Relaxed structures from a DFT study of Mn substituting for Si at the coincidence interface of B20 CoSi(001) with O-terminated α-quartz SiO2(0001)

They can include metastable forms and reference structures, such as a clean host or a free molecule. Learned potentials proposed many of the starting structures, and made any amorphous part.

A periodic cell (Co81MnO84Si115, net moment 23.7 μB), relaxed in r2SCAN with the first 53 atoms held:
281
Lattice="8.7644 0 0 -4.3822 17.5288 0 0.4487 0.4788 22.386" pbc="T T T"
Si 4.961 2.106 0.055
Si 5.24 7.024 0.192
Co 1.742 8.999 0.379
Si 0.798 11.449 0.407
Si 0.875 2.585 0.453
Si -3.545 15.672 0.505
Si 0.904 15.664 0.513
Co 1.72 0.313 0.612
Co 6.08 4.742 0.554
Co 1.71 4.808 0.555
Si 0.775 6.864 0.585
Co 6.117 9.206 0.722
Co 1.696 13.531 0.729
Co 6.09 0.322 0.773
Co -2.66 13.545 0.801
Si -0.496 4.602 1.247
Si 8.269 0.207 1.279
Si -0.508 8.976 1.32
Si 3.877 13.313 1.329
Si 3.868 0.141 1.441
Co 3.057 2.437 1.383
Si 3.843 4.599 1.356
Co -1.408 6.84 1.446
Co 3.075 6.915 1.446
Si 3.875 9.056 1.356
Co -1.292 11.284 1.366
Si -0.504 13.457 1.439
Co 7.423 2.461 1.516
Co 2.893 11.208 1.535
Co -1.381 15.606 1.588
Co 3.031 15.618 1.562
Si 5.923 9.866 20.24
Si 1.779 1.91 20.289
Si 1.935 6.838 20.293
Si 1.665 12.05 20.29
Si -2.712 14.77 20.303
Si 1.408 17.558 20.334
Si 5.902 5.007 20.362
O 5.599 11.293 20.96
O 2.257 5.487 21.055
O 2.32 0.68 21.152
O 5.605 1.396 21.216
O 0.958 2.953 21.24
O -2.026 13.551 21.185
O 5.63 6.295 21.336
O 5.339 15.816 21.296
O 1.158 16.252 21.252
O 1.503 8 21.426
O 6.083 8.739 21.401
O 1.635 10.843 21.438
O 1.351 13.187 21.415
O 6.093 3.86 21.544
Si -2.283 12.115 22.076
Co 0.815 1.566 2.693
Co 5.184 1.581 2.747
Si 1.704 3.801 2.693
Si 6.042 3.775 2.697
Co 0.812 5.932 2.732
Co 5.169 5.91 2.714
Si 6.025 8.144 2.748
Si 1.689 8.168 2.71
Co 0.77 10.272 2.667
Co 5.174 10.328 2.79
Si -2.738 12.508 2.772
Si 1.656 12.557 2.795
Co 0.789 14.712 2.849
Co 5.145 14.694 2.795
Si -2.722 16.948 2.778
Si 1.688 16.938 2.813
Si -1.338 5.951 3.537
Si -1.368 10.343 3.535
Si 3.038 1.593 3.56
Si 7.437 1.59 3.579
Co -0.412 3.724 3.618
Co 3.935 3.711 3.636
Si 3.047 5.968 3.561
Co -0.434 8.103 3.638
Si 3.034 10.337 3.585
Si -1.362 14.729 3.639
Si 3.035 14.737 3.629
Co 3.928 8.095 3.653
Co -0.451 12.463 3.665
Co 3.909 12.476 3.706
Co -0.444 16.878 3.707
Co 3.944 16.888 3.671
Co 1.719 0.287 4.925
Co 6.106 0.281 4.94
Co 1.751 4.636 4.89
Co 6.118 4.631 4.872
Co 1.719 9.046 4.897
Co 6.09 9.011 4.9
Co -2.674 13.409 4.931
Si 0.867 2.415 4.963
Si 5.237 2.404 4.975
Si 0.87 6.768 4.959
Si 5.232 6.753 4.957
Si 0.833 11.158 4.982
Si 5.24 11.161 4.989
Co 1.723 13.397 4.951
Si -3.55 15.561 5.007
Si 0.845 15.566 5.058
Si -0.502 4.606 5.746
Si 8.227 0.212 5.815
Co 2.997 2.427 5.843
Co 7.383 2.472 5.819
Si 3.87 4.566 5.801
Co -1.383 6.827 5.779
Co 2.991 6.809 5.85
Si 3.852 8.944 5.793
Si -0.543 8.984 5.763
Co -1.389 11.212 5.836
Si -0.509 13.358 5.801
Si 3.851 13.372 5.824
Co -1.407 15.629 5.837
Si 3.832 0.212 5.85
Co 2.938 11.234 5.865
Co 2.971 15.619 5.866
Co 0.764 1.535 7.095
Co 5.167 1.506 7.098
Co 0.838 5.885 7.106
Co 5.183 5.892 7.093
Si 6.037 8.126 7.126
Co 0.817 10.24 7.092
Co 5.128 10.281 7.104
Co 5.139 14.702 7.146
Si 1.728 3.739 7.185
Si 6.064 3.716 7.222
Si 1.7 8.111 7.186
Si -2.74 12.522 7.178
Co 0.809 14.679 7.196
Si -2.744 16.914 7.219
Si 1.624 16.941 7.315
Si 1.65 12.487 7.393
Si -1.402 14.63 7.807
Si 7.364 1.522 7.943
Co -0.403 3.753 7.934
Si -1.296 6.022 7.926
Co 3.936 3.684 8.009
Co -0.453 8.116 7.951
Si 2.994 10.293 7.963
Si -1.277 10.397 8.012
Co 3.912 12.469 7.995
Co -0.554 12.555 8.014
Si 2.983 14.709 7.954
Si 3.11 1.559 8.072
Si 3.094 5.895 8.067
Co 3.895 8.077 8.072
Co 3.859 16.927 8.053
Co -0.545 16.794 8.261
Co 6.249 4.763 9.198
Co 6.111 9.063 9.174
Co 1.607 0.354 9.258
Co 1.677 4.616 9.328
Co -2.733 13.398 9.34
Si 0.797 6.815 9.447
Si 5.254 6.769 9.406
Co 1.716 8.969 9.386
Co 1.74 16.034 9.449
Si 0.636 2.393 9.514
Si 5.22 11.131 9.451
Co 0.641 11.171 9.528
Co 5.38 0.892 9.641
Co 1.976 13.437 9.563
Si -2.486 15.7 9.664
Co 7.103 2.687 9.804
Co -0.252 14.508 9.762
Co 4.11 15.162 9.842
Si -0.538 9.133 10.026
Co 2.939 11.119 9.995
Co 2.867 2.385 10.188
Si -0.493 4.739 10.201
Co -1.337 7.026 10.151
Si 4 9.081 10.165
Si 3.229 17.715 10.177
Mn 4.147 4.663 10.307
Co 2.91 6.813 10.251
Si -1.08 12.353 10.412
Si -0.899 17.648 10.54
Si 4.067 12.975 10.565
Si 1.669 14.81 11.303
Si 5.673 2.233 11.392
Si 1.853 5.198 11.46
Si 1.592 10.073 11.451
O 4.049 8.169 11.613
O 3.752 17.743 11.764
O 4.314 3.133 11.918
O 0.159 4.984 11.925
O 7.094 6.852 12.016
O -1.344 12.081 12.025
O 0.197 14.875 12.082
O -1.169 17.048 12.073
O 4.322 12.851 12.194
O 0.14 9.959 12.273
O 2.648 14.834 12.613
O 6.416 1.911 12.829
O 2.5 9.814 12.81
O 2.466 4.645 12.882
Si -0.748 6.008 12.965
Si 7.791 1.051 13.11
Si 3.597 8.673 13.109
Si -0.594 11.143 13.114
Si -0.469 15.986 13.079
Si 3.595 3.592 13.347
Si 3.667 13.795 13.324
O 0.269 1.987 13.587
O 0.397 6.835 13.743
O 4.832 9.306 13.89
O 0.466 12.051 13.919
O 2.87 2.336 14.037
O 7.253 5.009 13.978
O 2.957 7.46 13.962
O 4.791 14.687 14.016
O 0.603 16.801 13.955
O -1.568 10.394 14.127
O -1.44 15.186 14.072
O 4.688 4.306 14.252
O 3.094 17.574 14.331
O 2.932 12.871 14.413
Si 1.419 2.053 14.737
Si 1.601 7.099 14.781
Si 6.026 9.633 14.907
Si -2.673 14.632 14.944
Si 6.099 4.559 15.005
Si 1.591 12.268 15.058
Si 1.741 17.088 15.062
O 1.5 0.629 15.476
O -2.417 13.126 15.489
O 6.555 8.251 15.563
O 6.538 3.187 15.721
O 1.861 5.785 15.666
O 1.19 8.335 15.729
O 1.973 10.864 15.746
O 1.143 3.243 15.796
O 2.09 15.722 15.841
O 5.607 0.719 16.069
O 5.841 5.734 16.075
O 5.524 10.641 16.065
O 1.033 13.311 16.166
O -2.95 15.585 16.204
Si 1.472 9.626 16.644
Si 1.439 4.582 16.657
Si 6.101 7.194 16.703
Si 5.861 12.108 16.657
Si -3.008 17.113 16.702
Si 5.987 2.114 16.806
Si 1.467 14.686 16.912
O 4.714 7.707 17.347
O 4.492 12.631 17.327
O 0.086 10.041 17.361
O 4.678 2.724 17.514
O 0.08 4.958 17.452
O 0.151 15.355 17.548
O 4.347 17.293 17.476
O -1.714 17.311 17.644
O 2.676 4.405 17.674
O 2.617 9.303 17.729
O 7.271 7.072 17.81
O -1.711 11.974 17.752
O 7.169 1.876 17.874
O 2.597 14.362 18.024
Si 3.806 8.479 18.432
Si -0.644 10.977 18.449
Si 3.772 3.591 18.535
Si -0.533 5.986 18.546
Si -0.685 16.387 18.478
Si 8.157 0.808 18.582
Si 3.766 13.38 18.556
O 0.691 1.555 19.139
O 0.336 17.449 19.137
O 4.727 9.54 19.233
O 0.459 11.861 19.237
O 4.744 4.639 19.324
O 0.669 6.764 19.267
O 4.899 14.192 19.344
O 3.2 7.417 19.465
O -1.428 10.003 19.477
O 3.054 12.271 19.515
O -1.516 15.452 19.488
O 3.045 2.635 19.58
O 7.311 5.172 19.606
O 2.91 17.566 19.713

A periodic cell (Co81MnO84Si115, net moment 27.6 μB), relaxed in r2SCAN with the first 53 atoms held:
281
Lattice="8.7644 0 0 -4.3822 17.5288 0 0.4487 0.4788 22.386" pbc="T T T"
Si 4.961 2.106 0.055
Si 5.24 7.024 0.192
Co 1.742 8.999 0.379
Si 0.798 11.449 0.407
Si 0.875 2.585 0.453
Si -3.545 15.672 0.505
Si 0.904 15.664 0.513
Co 1.72 0.313 0.612
Co 6.08 4.742 0.554
Co 1.71 4.808 0.555
Si 0.775 6.864 0.585
Co 6.117 9.206 0.722
Co 1.696 13.531 0.729
Co 6.09 0.322 0.773
Co -2.66 13.545 0.801
Si -0.496 4.602 1.247
Si 8.269 0.207 1.279
Si -0.508 8.976 1.32
Si 3.877 13.313 1.329
Si 3.868 0.141 1.441
Co 3.057 2.437 1.383
Si 3.843 4.599 1.356
Co -1.408 6.84 1.446
Co 3.075 6.915 1.446
Si 3.875 9.056 1.356
Co -1.292 11.284 1.366
Si -0.504 13.457 1.439
Co 7.423 2.461 1.516
Co 2.893 11.208 1.535
Co -1.381 15.606 1.588
Co 3.031 15.618 1.562
Si 5.923 9.866 20.24
Si 1.779 1.91 20.289
Si 1.935 6.838 20.293
Si 1.665 12.05 20.29
Si -2.712 14.77 20.303
Si 1.408 17.558 20.334
Si 5.902 5.007 20.362
O 5.599 11.293 20.96
O 2.257 5.487 21.055
O 2.32 0.68 21.152
O 5.605 1.396 21.216
O 0.958 2.953 21.24
O -2.026 13.551 21.185
O 5.63 6.295 21.336
O 5.339 15.816 21.296
O 1.158 16.252 21.252
O 1.503 8 21.426
O 6.083 8.739 21.401
O 1.635 10.843 21.438
O 1.351 13.187 21.415
O 6.093 3.86 21.544
Si -2.283 12.115 22.076
Co 0.816 1.563 2.692
Co 5.187 1.575 2.749
Si 1.704 3.801 2.691
Si 6.035 3.773 2.68
Co 0.807 5.927 2.728
Co 5.172 5.915 2.715
Si 6.026 8.149 2.746
Si 1.685 8.172 2.706
Co 0.767 10.274 2.671
Co 5.173 10.332 2.796
Si -2.741 12.508 2.774
Si 1.648 12.552 2.794
Co 0.784 14.706 2.848
Co 5.148 14.702 2.796
Si -2.721 16.946 2.777
Si 1.682 16.927 2.798
Si -1.337 5.96 3.534
Si -1.37 10.347 3.54
Si 3.043 1.595 3.556
Si 7.441 1.591 3.566
Co -0.419 3.712 3.641
Co 3.936 3.716 3.618
Si 3.044 5.971 3.551
Co -0.44 8.108 3.635
Co 3.927 8.101 3.647
Si 3.029 10.336 3.583
Si -1.364 14.726 3.643
Si 3.033 14.721 3.614
Co -0.452 12.465 3.685
Co 3.895 12.471 3.706
Co -0.433 16.878 3.704
Co 3.933 16.875 3.697
Co 1.733 0.284 4.917
Co 6.139 0.28 4.921
Co 1.742 4.639 4.882
Co 6.134 4.624 4.853
Si 0.859 6.771 4.947
Si 5.238 6.762 4.946
Co 1.714 9.043 4.891
Co 6.088 9.017 4.905
Co -2.677 13.398 4.94
Si 0.882 2.408 4.963
Si 5.244 2.413 4.954
Si 0.82 11.15 4.99
Si 5.241 11.165 4.996
Co 1.726 13.409 4.964
Si -3.529 15.553 5.003
Si 0.831 15.557 5.043
Si 3.852 0.213 5.84
Si 8.257 0.214 5.822
Co 3.022 2.438 5.829
Co 7.375 2.46 5.818
Si -0.503 4.606 5.756
Si 3.874 4.583 5.758
Co -1.387 6.821 5.783
Co 2.99 6.823 5.814
Si -0.551 8.98 5.767
Si 3.851 8.956 5.786
Si 3.861 13.343 5.826
Si -0.549 13.362 5.836
Co -1.397 11.223 5.876
Co 2.931 11.23 5.869
Co -1.396 15.618 5.853
Co 2.947 15.628 5.87
Co 0.772 1.545 7.094
Co 5.234 1.507 7.059
Si 1.697 3.738 7.135
Co 0.831 5.901 7.093
Co 5.191 5.888 7.071
Si 6.043 8.135 7.121
Co 0.805 10.225 7.091
Co 5.128 10.288 7.115
Co 5.122 14.699 7.127
Si 6.1 3.719 7.223
Si 1.685 8.114 7.166
Si -2.742 12.546 7.225
Co 0.792 14.665 7.16
Si -2.694 16.95 7.185
Si 1.675 16.948 7.33
Si 1.625 12.47 7.377
Si 7.459 5.988 7.938
Si 2.942 14.649 7.93
Si -1.438 14.722 7.917
Si 7.412 1.489 8.029
Si 3.193 1.597 8.024
Co 3.949 3.728 7.964
Co -0.416 3.777 7.952
Si 3.039 5.936 7.953
Co -0.462 8.092 7.958
Si 2.986 10.285 7.967
Co 3.88 12.475 8.015
Co 3.935 16.849 8.022
Co 3.89 8.066 8.061
Si -1.265 10.407 8.051
Co -0.547 12.613 8.097
Co -0.479 16.834 8.156
Co 1.734 0.444 9.198
Co 6.169 4.737 9.237
Co 6.11 9.058 9.184
Co 1.702 4.616 9.292
Si 5.299 6.817 9.348
Co 1.72 8.923 9.377
Co -2.809 13.447 9.376
Si 0.689 2.411 9.54
Si 0.811 6.797 9.459
Co 0.615 11.096 9.513
Si 5.197 11.127 9.472
Co 1.667 16.007 9.462
Co 5.479 0.8 9.594
Co 1.79 13.294 9.597
Si -3.045 15.816 9.553
Co -0.263 14.585 9.828
Co 7.121 2.707 9.852
Si 4.047 4.715 9.943
Co 3.734 14.944 9.916
Si -0.541 9.084 10.04
Co 2.926 11.052 10.021
Co 3.064 2.495 10.195
Si -0.504 4.725 10.206
Co 2.964 6.683 10.233
Co -1.335 6.977 10.153
Si 3.995 9.033 10.167
Mn 3.639 17.741 10.309
Si -1.059 12.446 10.424
Si -0.849 17.565 10.451
Si 4.016 12.862 10.68
Si 1.901 5.101 11.436
Si 1.745 14.739 11.356
Si 5.761 2.059 11.46
Si 1.637 10.037 11.48
O 4.019 8.046 11.583
O 0.215 4.937 11.915
O 4.291 2.734 11.987
O 7.119 6.767 12.027
O -1.295 12.122 12.03
O 0.206 14.94 12
O -1.144 17.077 12.017
O 4.021 17.667 12.115
O 0.172 9.992 12.27
O 4.306 12.751 12.3
O 2.561 4.515 12.798
O 2.501 9.675 12.84
O 2.533 14.654 12.781
O 6.513 1.855 12.899
Si -0.675 5.968 12.97
Si -0.45 16.028 13.044
Si 3.642 8.572 13.102
Si -0.55 11.176 13.117
Si 7.902 1.05 13.303
Si 3.677 3.471 13.329
Si 3.677 13.717 13.429
O 0.496 6.834 13.674
O 0.285 2.105 13.789
O 4.913 9.253 13.788
O 0.534 12.076 13.905
O 0.646 16.829 13.909
O 7.39 4.995 14.049
O 3.054 7.382 14.021
O 4.81 14.671 14.017
O -1.417 15.215 14.042
O 4.82 4.288 14.083
O -1.523 10.415 14.129
O 2.928 2.377 14.23
O 3.02 12.799 14.576
O 3.108 17.66 14.575
Si 1.655 7.031 14.779
Si 1.472 2.055 14.884
Si 6.05 9.63 14.862
Si -2.638 14.634 14.928
Si 6.148 4.54 14.973
Si 1.612 12.23 15.105
Si 1.7 17.107 15.111
O 1.543 0.572 15.497
O -2.381 13.122 15.469
O 1.852 5.671 15.609
O 6.562 8.26 15.558
O 6.51 3.167 15.73
O 1.918 10.787 15.74
O 1.23 8.233 15.767
O 2.009 15.706 15.847
O 1.195 3.141 16.042
O 5.829 5.732 16.017
O 5.493 10.648 15.987
O 5.477 0.708 16.111
O 1.026 13.26 16.209
O -2.92 15.551 16.213
Si 5.875 12.09 16.62
Si 1.449 4.573 16.724
Si 6.091 7.181 16.675
Si 1.466 9.552 16.66
Si -2.998 17.075 16.726
Si 5.942 2.099 16.814
Si 1.451 14.654 16.93
O 4.701 7.686 17.326
O 4.525 12.61 17.335
O 0.086 9.954 17.392
O 4.655 2.757 17.523
O 0.076 4.991 17.465
O 4.359 17.259 17.502
O 0.145 15.304 17.599
O 2.625 9.29 17.742
O -1.689 11.912 17.701
O -1.715 17.283 17.678
O 2.683 4.51 17.757
O 7.242 7.065 17.805
O 7.141 1.831 17.86
O 2.62 14.35 18.007
Si 3.816 8.46 18.429
Si -0.63 10.941 18.443
Si 3.783 13.368 18.549
Si -0.676 16.371 18.5
Si 8.155 0.794 18.582
Si 3.763 3.618 18.555
Si -0.545 6.009 18.555
O 0.681 1.559 19.144
O 0.345 17.447 19.134
O 4.745 9.524 19.219
O 0.471 11.841 19.223
O 4.745 4.651 19.337
O 0.658 6.789 19.276
O 4.91 14.191 19.336
O 3.209 7.408 19.473
O -1.42 10.005 19.498
O 3.058 12.274 19.519
O -1.498 15.452 19.529
O 3.04 2.641 19.584
O 7.314 5.181 19.617
O 2.914 17.563 19.727

A periodic cell (Co81MnO84Si115, net moment 29.4 μB), relaxed in r2SCAN with the first 53 atoms held:
281
Lattice="8.7644 0 0 -4.3822 17.5288 0 0.4487 0.4788 22.386" pbc="T T T"
Si 4.961 2.106 0.055
Si 5.24 7.024 0.192
Co 1.742 8.999 0.379
Si 0.798 11.449 0.407
Si 0.875 2.585 0.453
Si -3.545 15.672 0.505
Si 0.904 15.664 0.513
Co 1.72 0.313 0.612
Co 6.08 4.742 0.554
Co 1.71 4.808 0.555
Si 0.775 6.864 0.585
Co 6.117 9.206 0.722
Co 1.696 13.531 0.729
Co 6.09 0.322 0.773
Co -2.66 13.545 0.801
Si -0.496 4.602 1.247
Si 8.269 0.207 1.279
Si -0.508 8.976 1.32
Si 3.877 13.313 1.329
Si 3.868 0.141 1.441
Co 3.057 2.437 1.383
Si 3.843 4.599 1.356
Co -1.408 6.84 1.446
Co 3.075 6.915 1.446
Si 3.875 9.056 1.356
Co -1.292 11.284 1.366
Si -0.504 13.457 1.439
Co 7.423 2.461 1.516
Co 2.893 11.208 1.535
Co -1.381 15.606 1.588
Co 3.031 15.618 1.562
Si 5.923 9.866 20.24
Si 1.779 1.91 20.289
Si 1.935 6.838 20.293
Si 1.665 12.05 20.29
Si -2.712 14.77 20.303
Si 1.408 17.558 20.334
Si 5.902 5.007 20.362
O 5.599 11.293 20.96
O 2.257 5.487 21.055
O 2.32 0.68 21.152
O 5.605 1.396 21.216
O 0.958 2.953 21.24
O -2.026 13.551 21.185
O 5.63 6.295 21.336
O 5.339 15.816 21.296
O 1.158 16.252 21.252
O 1.503 8 21.426
O 6.083 8.739 21.401
O 1.635 10.843 21.438
O 1.351 13.187 21.415
O 6.093 3.86 21.544
Si -2.283 12.115 22.076
Co 0.814 1.554 2.707
Si 1.705 3.8 2.692
Si 6.035 3.771 2.68
Co 0.811 5.926 2.729
Co 5.173 5.913 2.714
Si 6.028 8.147 2.745
Si 1.69 8.172 2.708
Co 0.773 10.273 2.667
Co 5.181 1.565 2.755
Co 5.175 10.333 2.797
Si -2.742 12.507 2.774
Si 1.659 12.557 2.796
Co 0.79 14.713 2.847
Co 5.14 14.696 2.798
Si -2.727 16.938 2.776
Si 1.686 16.929 2.801
Si -1.334 5.957 3.532
Si -1.364 10.343 3.535
Si 3.04 1.599 3.558
Si 7.438 1.591 3.57
Co -0.416 3.709 3.64
Co 3.94 3.711 3.619
Si 3.047 5.969 3.551
Co -0.433 8.102 3.636
Co 3.932 8.101 3.646
Si 3.035 10.344 3.589
Si -1.359 14.718 3.63
Si 3.033 14.733 3.634
Co -0.445 12.461 3.672
Co 3.909 12.486 3.737
Co -0.437 16.868 3.724
Co 3.932 16.882 3.707
Co 1.737 0.272 4.913
Co 6.144 0.28 4.926
Co 1.745 4.633 4.883
Co 6.135 4.623 4.855
Si 5.242 6.759 4.943
Co 1.724 9.043 4.895
Co 6.098 9.009 4.9
Co -2.663 13.419 4.939
Si 0.877 2.405 4.975
Si 5.242 2.405 4.958
Si 0.866 6.766 4.95
Si 0.843 11.153 4.987
Si 5.24 11.16 5.003
Co 1.732 13.407 4.969
Si -3.553 15.55 5.006
Si 0.864 15.561 5.056
Si 3.861 0.215 5.84
Co 3.019 2.426 5.836
Co 7.37 2.462 5.802
Si -0.495 4.604 5.757
Si 3.876 4.577 5.76
Co -1.382 6.81 5.782
Co 3.002 6.818 5.811
Si -0.532 8.97 5.767
Si 3.858 8.952 5.787
Co -1.379 11.189 5.839
Si -0.517 13.335 5.81
Co -1.42 15.646 5.845
Si 8.243 0.211 5.868
Co 2.952 11.233 5.882
Si 3.821 13.396 5.906
Co 2.965 15.647 5.893
Co 0.778 1.543 7.116
Co 5.232 1.485 7.064
Si 1.712 3.745 7.135
Co 0.852 5.896 7.096
Co 5.201 5.878 7.075
Si 6.056 8.12 7.117
Co 0.832 10.232 7.092
Co 5.144 10.258 7.112
Co 5.238 14.684 7.109
Si 6.096 3.725 7.207
Si 1.702 8.113 7.163
Si -2.7 12.494 7.173
Co 0.772 14.651 7.165
Si -2.725 16.953 7.245
Si 1.703 12.543 7.403
Si 1.725 16.878 7.413
Si 7.471 5.974 7.941
Co -0.445 8.08 7.948
Si -1.401 14.665 7.852
Si 3.168 1.568 8.028
Si 7.375 1.59 7.975
Co 3.951 3.711 7.963
Co -0.4 3.781 7.958
Si 3.053 5.938 7.951
Si 2.998 10.288 7.994
Si -1.252 10.383 8.029
Co 3.959 12.408 8.031
Co -0.486 12.54 8.036
Co 3.905 8.063 8.068
Co -0.487 16.832 8.099
Mn 3.072 14.676 8.291
Co 3.925 16.985 8.279
Co 6.19 4.697 9.249
Co 6.128 9.04 9.177
Co 1.746 0.385 9.293
Co 1.759 4.613 9.319
Si 5.315 6.799 9.347
Co -2.718 13.348 9.273
Si 0.84 6.793 9.448
Co 1.752 8.907 9.389
Si -3.268 15.587 9.439
Si 0.844 2.482 9.505
Co 0.641 11.048 9.505
Si 5.262 11.121 9.489
Co 5.621 0.812 9.567
Co 1.557 13.291 9.746
Co 1.371 16.058 9.661
Co 7.283 2.691 9.9
Si 4.067 4.713 9.935
Co -0.56 14.746 9.872
Si -0.535 9.055 10.025
Co 2.966 11.085 10.047
Co -1.32 6.955 10.132
Si 8.207 0.634 10.228
Co 3.15 2.414 10.209
Si -0.457 4.74 10.21
Co 2.998 6.692 10.242
Si 4.02 9.047 10.162
Si 3.964 13.142 10.34
Si -0.908 12.504 10.406
Si -0.709 17.366 10.451
Co 3.458 15.558 10.614
Si 5.808 2.139 11.404
Si 1.547 9.997 11.431
Si 1.93 5.145 11.461
Si 1.317 14.675 11.48
O 4.046 8.08 11.589
O 3.957 17.653 11.829
O 0.249 4.984 11.938
O 4.336 2.756 11.975
O 7.094 6.762 12.005
O -1.267 12.11 11.979
O 4.256 12.863 11.974
O -1.062 16.978 12.05
O 0.117 9.91 12.283
O 2.696 14.861 12.462
O 0.2 14.761 12.661
O 6.54 1.799 12.841
O 2.582 4.506 12.808
O 2.492 9.745 12.767
Si -0.694 5.991 12.96
Si 3.594 8.611 13.082
Si -0.602 11.132 13.081
Si 7.912 0.98 13.167
Si 3.677 13.754 13.186
Si 3.694 3.453 13.324
Si -0.49 16.09 13.283
O 0.352 1.962 13.631
O 0.414 6.886 13.717
O 4.806 9.278 13.87
O 0.456 11.986 13.939
O 4.839 14.598 13.875
O 7.375 4.989 14.018
O 2.974 7.404 13.955
O 4.823 4.235 14.128
O -1.641 10.425 14.055
O 0.58 16.996 14.069
O 2.94 2.322 14.178
O 2.908 12.854 14.268
O -1.559 15.506 14.323
O 3.171 17.503 14.371
Si 1.472 2.032 14.813
Si 1.609 7.091 14.777
Si 5.996 9.654 14.878
Si 6.157 4.564 14.98
Si 1.616 12.248 15.021
Si -2.772 14.689 14.985
Si 1.789 17.131 15.127
O 1.514 0.592 15.515
O -2.417 13.196 15.516
O 1.826 5.752 15.636
O 6.552 8.3 15.567
O 1.235 8.334 15.731
O 2.035 10.862 15.729
O 6.584 3.235 15.782
O 2.075 15.715 15.835
O 1.144 3.204 15.873
O 5.814 5.776 15.987
O 5.498 10.687 16.015
O 1.091 13.296 16.137
O 5.75 0.752 16.177
O -3.275 15.56 16.237
Si 1.502 9.639 16.635
Si 5.858 12.132 16.646
Si 1.426 4.58 16.674
Si 6.09 7.209 16.673
Si -3.108 17.088 16.73
Si 6.015 2.185 16.875
Si 1.47 14.673 16.905
O 4.703 7.708 17.333
O 0.107 10.065 17.334
O 4.485 12.636 17.326
O 4.644 2.76 17.491
O 0.065 4.965 17.455
O 0.141 15.32 17.539
O 4.25 17.398 17.46
O -1.786 17.193 17.65
O 2.66 4.452 17.702
O 2.621 9.318 17.743
O -1.71 11.966 17.732
O 7.255 7.062 17.785
O 7.134 2.009 18.021
O 2.591 14.367 18.031
Si 3.807 8.477 18.431
Si -0.64 10.976 18.435
Si 3.756 3.614 18.54
Si -0.542 5.998 18.544
Si -0.688 16.351 18.481
Si 8.126 0.877 18.62
Si 3.764 13.387 18.556
O 0.704 1.562 19.137
O 0.334 17.427 19.125
O 4.731 9.534 19.232
O 0.459 11.858 19.235
O 4.743 4.647 19.325
O 0.663 6.774 19.266
O 4.903 14.203 19.333
O 3.2 7.413 19.461
O -1.431 10.003 19.461
O 3.055 12.278 19.518
O -1.481 15.421 19.523
O 3.045 2.638 19.577
O 7.309 5.184 19.608
O 2.913 17.581 19.734
